Computed values

Q: What does DFT-LDA give for ScAl3AsS3 (Immm) (remark: doubtful: the cell and its end members may not have kept one structure)?
A: The alloy formation enthalpy from the I4/mmm parent compounds Sc4AsS3 and Al4AsS3 is 101.0 meV/atom.